Simulation summary

Formula, Symmetry, Theory, Largest single-site spin moment (m_max) [μ_B]
TaMoMn4, P63/mmc, GGA-PBE, 0.460